Calculated properties

* GePb$_2$Se$_2$Te$_2$ (10-1) surface (P2$_1$/m, no. 11): r2SCAN+rVV10 surface energy 0.24 J/m2
* O$_{32}$Pt$_7$S$_8$Zn (120) surface (P-1, no. 2): DFT (r2SCAN) (remark: may be polar) surface energy 0.60 J/m2
* Cu$_2$Hf$_2$In (101) surface (P4$_2$/mnm, no. 136): DFT (r2SCAN) surface energy 1.79 J/m2
* PdTiZr (103) surface (P4/nmm, no. 129): r2SCAN+rVV10 surface energy 1.98 J/m2
* IrNbZn (20-21) surface (P-62m, no. 189): DFT (r2SCAN) surface energy 2.25 J/m2
* Cs$_3$F$_7$Ir (210) surface (P4/mbm, no. 127): DFT (r2SCAN) (remark: may be polar) surface energy 0.22 J/m2
* AlGeMo (001) surface (F222, no. 22): DFT (r2SCAN) surface energy 2.03 J/m2
* CoFe$_4$ (120) surface (I4/m, no. 87): DFT (r2SCAN) surface energy 2.72 J/m2